LaNaO6TiZr (P2/m) | AM05+U (remark: doubtful: it includes the strain energy of another functional's geometry) | mixing energy relative to NaLaTi2O6 and NaLaZr2O6 in the Cmmm structure 9.007 meV per atom